hexagonal CaNi2Si (space group P63/mmc) by DFT-r2SCAN (remark: metallic, and in good metals electrons carry most of the heat) → electronic thermal conductivity κ_e at 300 K estimated using the Wiedemann-Franz law 62 W/(m K), bulk-to-shear modulus ratio 2.05, longitudinal sound velocity 5.64 km/s, transverse acoustic velocity 3.06 km/s, Debye velocity 3.42 km/s, characteristic Debye temperature Θ 398 K, lower limit of lattice thermal conductivity 1.0 W/(m K)
monoclinic Rb3CeBi2Se6 (space group C2/m) by r2SCAN+rVV10 → splitting between the top valence band and the next same-spin band 1.40 eV, energy offset to the valence-band maximum of the other spin channel 1.40 eV
hexagonal Ru3Pt (space group P-6m2) by DFT-r2SCAN → small-sphere absorption in water over the 400–700 nm range 6.0 μm²/μm³, small-sphere absorption in water over the 700–1350 nm range 2.4 μm²/μm³
tetragonal Ta3Mn (space group P4/mmm) by DFT-r2SCAN → electric field gradient (EFG) V_zz at manganese nuclei -2.33 ×10²¹ V/m², manganese electric field gradient (EFG) asymmetry parameter 0.00, unsigned quadrupole coupling constant (QCC) of Mn 18.6 MHz, highest ν_NQR(Mn) 5.57 MHz